Computed values

Task: estimate the HSE06 result for LaCuO in P4/nmm, no. 129.
Answer: density of states N(E) averaged over approximately EF ± 0.2 eV 0.181 states/eV per atom

Q: What does vdW-DF2 give for Ti₄IrRh in P4/mmm, no. 123?
A: The density of states N(E) averaged over approximately EF ± 0.2 eV is 0.496 states/eV per atom.

Q: What does PBEsol+SOC give for TiVNi2Si4 in P4/mmm?
A: The density of states N(E) averaged over approximately EF ± 0.2 eV is 0.616 states/eV per atom, the largest local spin magnetic moment μ_spin is 0.600 μ_B and the max. abs. orbital moment on a single atom is 0.011 μ_B.

Q: What does r2SCAN+rVV10 give for TaTi₂Al₄ in I4/mmm, no. 139?
A: The density of states N(E) averaged over approximately EF ± 0.2 eV is 0.522 states/eV per atom.

Task: estimate the HSE12 result for CaLi2As2 in P-3m1.
Answer: density of states N(E) averaged over approximately EF ± 0.2 eV 0.431 states/eV per atom

Task: estimate the r2SCAN+rVV10 result for Mg₂Rh₄GaSi in P4/mmm, no. 123.
Answer: density of states N(E) averaged over approximately EF ± 0.2 eV 0.175 states/eV per atom

Task: estimate the HSE06 result for AuIn in P2₁/m, no. 11.
Answer: density of states N(E) averaged over approximately EF ± 0.2 eV 0.252 states/eV per atom and mean magnitude of the group velocity on the Fermi surface 12.42 10⁵ m/s

Q: What does r2SCAN give for TiPt4Al in Cmmm (on the lattice of TiCu4Al)?
A: The density of states N(E) averaged over approximately EF ± 0.2 eV is 0.521 states/eV per atom.

Q: What does r2SCAN give for ordered Hf₀.₂₅Zr₀.₇₅N in Pm-3m, no. 221?
A: The density of states N(E) averaged over approximately EF ± 0.2 eV is 0.320 states/eV per atom.

Q: What does optPBE-vdW give for Mo2Ru3Ag2Rh in Amm2?
A: The density of states N(E) averaged over approximately EF ± 0.2 eV is 0.773 states/eV per atom.

Q: What does vdW-DF2 give for InGeTe₂ in R-3m, no. 166?
A: The density of states N(E) averaged over approximately EF ± 0.2 eV is 0.581 states/eV per atom and the mean magnitude of the group velocity on the Fermi surface is 5.635 10⁵ m/s.

Task: estimate the r2SCAN-L result for niobium monosulfide in P-6m2, no. 187.
Answer: density of states N(E) averaged over approximately EF ± 0.2 eV 0.652 states/eV per atom and mean magnitude of the group velocity on the Fermi surface 5.374 10⁵ m/s

Task: estimate the PBEsol result for LaNiSb2 in P4/nmm (+1% biaxial strain in the (110) plane, other dimensions held).
Answer: density of states N(E) averaged over approximately EF ± 0.2 eV 0.672 states/eV per atom, energy difference ΔE with respect to the unstrained lattice 2.448 meV per atom and direction-averaged in-plane stress σip (positive for tension) 1.618 GPa

Q: What does LDA give for GeSbTe₃ in P2₁/m, no. 11 (at a pressure of 2 GPa) (remark: doubtful)?
A: The density of states N(E) averaged over approximately EF ± 0.2 eV is 0.546 states/eV per atom.

Task: estimate the WC result for Pd₃Cu in P6₃/mmc, no. 194.
Answer: density of states N(E) averaged over approximately EF ± 0.2 eV 1.114 states/eV per atom

Q: What does HSE06 give for InCuSb₂ in Cmmm, no. 65?
A: The density of states N(E) averaged over approximately EF ± 0.2 eV is 0.363 states/eV per atom.

Q: What does WC give for MgTaNi₂ in Fm-3m, no. 225 (constrained to the MgTaRu₂ lattice)?
A: The density of states N(E) averaged over approximately EF ± 0.2 eV is 0.930 states/eV per atom, the mean magnitude of the group velocity on the Fermi surface is 3.103 10⁵ m/s and the largest local spin magnetic moment μ_spin is 0.000 μ_B.

Q: What does r2SCAN+SOC give for BeHgPb₂As₄ in I-42m, no. 121?
A: The density of states N(E) averaged over approximately EF ± 0.2 eV is 0.082 states/eV per atom.

Q: What does HISS give for La₂AsSe in P4/mmm, no. 123?
A: The density of states N(E) averaged over approximately EF ± 0.2 eV is 0.285 states/eV per atom, the mean magnitude of the group velocity on the Fermi surface is 8.708 10⁵ m/s, the modulus of rigidity (Hill average) is 45.20 GPa, the Hill-averaged Young's modulus is 113.1 GPa, the C11 is 132.0 GPa and the C12 is 71.07 GPa.

Task: estimate the PBEsol result for NiAuIn in F-43m, no. 216.
Answer: density of states N(E) averaged over approximately EF ± 0.2 eV 0.547 states/eV per atom, mean magnitude of the group velocity on the Fermi surface 7.373 10⁵ m/s, free-carrier plasma energy averaged over all directions 6.970 eV and bulk resistivity × MFP, directional mean 7.972 10⁻¹⁶ Ω m²

Task: estimate the BEEF-vdW result for TiWSSe₃ in P3m1, no. 156.
Answer: density of states N(E) averaged over approximately EF ± 0.2 eV 0.355 states/eV per atom

Q: What does r2SCAN+rVV10 give for ordered Al₁.₅Ga₀.₅NAs in Amm2, no. 38?
A: The density of states N(E) averaged over approximately EF ± 0.2 eV is 0.141 states/eV per atom.

Q: What does PBEsol give for Ga₂AlPSb₂ in I-4m2, no. 119 (constrained to the Ga₂AlAsSb₂ lattice)?
A: The density of states N(E) averaged over approximately EF ± 0.2 eV is 0.387 states/eV per atom.

Q: What does PBEsol give for B2 IrAl in Pm-3m?
A: The density of states N(E) averaged over approximately EF ± 0.2 eV is 0.263 states/eV per atom and the mean magnitude of the group velocity on the Fermi surface is 3.669 10⁵ m/s.